Simulation summary

At the HSE06 level, the V_O + 2H defect close to the orthorhombic Hf<sub>0.5</sub>Zr<sub>0.5</sub>O<sub>2</sub>(100)/amorphous SiO<sub>2</sub> interface (a-SiO<sub>2</sub> side of interface 1, d = 0.6 Å) (remark: one site in one model; this method missed its lab check) shows a CTL (+2/0) relative to the o-Hf<sub>0.5</sub>Zr<sub>0.5</sub>O<sub>2</sub> VBM of 3.95 eV.